DFT results

With r²SCAN, we obtain for the (11$\bar{2}$1) surface of molybdenum monoarsenide (MoAs) in P$\bar{6}$m2 a surface energy γ of 1.68 J/m2.

With r²SCAN, we obtain for Al$_{6}$Lu$_{17}$O$_{36}$Os ($\bar{1}$11) in P1 (remark: may be polar) a surface energy γ of 1.69 J/m2.

Calculations on the (101) surface of alpha-CsReO4 in I41/amd with r²SCAN yield a surface energy γ of 0.15 J/m2.

With r²SCAN, we obtain for Sb$_{3}$SnTi$_{12}$ (122) in Pmmm a surface energy γ of 1.59 J/m2.

With r²SCAN, we obtain for Al$_{6}$O$_{14}$Sr$_{5}$ (111) in Cmc2$_{1}$ a surface energy γ of 1.11 J/m2.

With r²SCAN, we obtain for the (01-12) surface of Mg4TeSe3 in R-3m a surface energy γ of 0.49 J/m2.

With r²SCAN, we obtain for the (10-10) surface of Ba3Au2 in R-3 a surface energy γ of 0.44 J/m2.

With r²SCAN, we obtain for Pd$_{7}$Se$_{2}$ (10$\bar{2}$) in P2$_{1}$/c a surface energy γ of 0.91 J/m2.

Calculations on BaCd$_{11}$ (211) in I4$_{1}$/amd with r²SCAN yield a surface energy γ of 0.72 J/m2.

Calculations on SiC$_{6}$As$_{2}$H$_{18}$Cl$_{4}$ (10$\bar{2}$) in P2$_{1}$/c with r²SCAN+rVV10 yield a surface energy γ of 0.12 J/m2.

With r²SCAN, we obtain for NiSnZn (210) in F$\bar{4}$3m (nonmagnetic calculation) a surface energy γ of 1.29 J/m2.

Calculations on the (100) surface of La20Ag3CuS32 in I-4 with r²SCAN yield a surface energy γ of 0.86 J/m2.

With r²SCAN, we obtain for the (107) surface of ZrTiAg in I4mm a surface energy γ of 1.72 J/m2.

With r²SCAN, we obtain for BeHgP$_{4}$Si$_{2}$ (103) in I$\bar{4}$ (remark: may be polar) a surface energy γ of 0.94 J/m2.

With r²SCAN, we obtain for Al$_{2}$FeMn (102) in Pmmm a surface energy γ of 1.90 J/m2.

With r²SCAN+rVV10, we obtain for Hf$_{3}$NV$_{3}$ (111) in Fd$\bar{3}$m a surface energy γ of 2.19 J/m2.

Calculations on the (100) surface of Sr2Bi2S5 in Pnma with r²SCAN yield a surface energy γ of 0.25 J/m2.

With r²SCAN+U+rVV10, we obtain for Cr$_{5}$O$_{16}$P$_{4}$ (11$\bar{1}$) in P$\bar{1}$ a surface energy γ of 0.88 J/m2.

With r²SCAN, we obtain for hexagonal rhenium diboride (10$\bar{1}$0) a surface energy γ of 3.38 J/m2.

Calculations on C$_{7}$PtSi$_{4}$V$_{20}$ (101) in Cmm2 with r²SCAN yield a surface energy γ of 2.66 J/m2.

Calculations on the (102) surface of ZnBeSi2N4 in I-4 with r²SCAN yield a surface energy γ of 2.51 J/m2.

With r²SCAN, we obtain for AlGa$_{7}$P$_{8}$ (331) in F$\bar{4}$3m (remark: may be polar) a surface energy γ of 1.20 J/m2.

Calculations on CdIn$_{2}$N$_{4}$Sn (111) in I$\bar{4}$2m with r²SCAN yield a surface energy γ of 1.78 J/m2.

With r²SCAN, we obtain for the (010) surface of Zr2CuGa3 in Cm a surface energy γ of 1.74 J/m2.